First-principles data

We ran DFT-HSE06 on a v_Al^{×} center in ordered Sc0.75Al0.25N [R-3m, No. 166] (periodic cell with 32 atoms) (remark: doubtful: the moment doesn't fit the electron count, so bands are partly filled on this k-mesh) and found that its theoretical widest gap near the Fermi level is 0.977 eV, its theoretical gap between filled and empty levels is 0.000 eV, its net spin moment of the cell is 1.75 μB and its largest spin moment on one atom is 0.240 μB.
We ran HSE06@PBE on SnHfGe2O8 [Cmm2, No. 35] and found that its theoretical widest gap near the Fermi level is 3.666 eV and its theoretical gap between filled and empty levels is 3.666 eV.
When a Be_Al center (site 1 of 4) in Al4Ga2PAs5 [P3m1, No. 156] (doped with 25% beryllium) is calculated with DFT-HSE06 (remark: doubtful), the theoretical widest gap near the Fermi level is 1.087 eV, the net spin moment of the cell is 0.375 μB and the largest spin moment on one atom is 0.075 μB.
We ran SCAN on a P_As^{×} center in ordered Ga0.75Al0.25P0.75As0.25 [R3m, No. 160] (periodic cell with 32 atoms) and found that its theoretical widest gap near the Fermi level is 1.637 eV and its theoretical gap between filled and empty levels is 1.637 eV.
When a v_Cd^{×} center (site 1 of 3) in ordered Cd0.75Hg0.25S0.75Se0.25 [P3m1, No. 156] (periodic cell with 32 atoms) is calculated with DFT (LDA), the theoretical widest gap near the Fermi level is 0.345 eV and the theoretical gap between filled and empty levels is 0.000 eV.
We ran DFT (LDA) on a neutral Cd interstitial in Cd2Zn3S5 [Cm] (30-atom cell) and found that its theoretical widest gap near the Fermi level is 0.622 eV and its theoretical gap between filled and empty levels is 0.512 eV.
When a P_As center in ordered Cd0.5Zn0.5As2 [F222, No. 22] (1-in-16 replacement) is calculated with HSE06@PBE, the theoretical widest gap near the Fermi level is 1.042 eV and the theoretical gap between filled and empty levels is 1.042 eV.
When a v_As^{×} center in B2SbAs [P-4m2, No. 115] (periodic cell with 32 atoms) is calculated with DFT-HSE06 (remark: doubtful), the theoretical widest gap near the Fermi level is 0.319 eV and the net spin moment of the cell is 1 μB.